Calculations on tantalum nickel germanide (TaNiGe) (P4/nmm, tetragonal) with SevenNet-0 (machine-learned potential) yield an elastic Debye temperature of 238.0 K.